We ran r2SCAN+U on MnFe3Sn2P6O24 [R3, #146] and found that its K0 is 136 GPa.

When Sn3In2Ca3 [Cmcm, #63] is calculated with r²SCAN, the D(EF) is 0.53 per eV per atom.

We ran r²SCAN on TlSnS2O8 [R-3, #148] and found that its formation energy is -1.39 eV/atom.

When CdPbOCl2 [P2_1/c, #14] is calculated with r²SCAN, the ΔE(VB1–VB2) is 0.01 eV.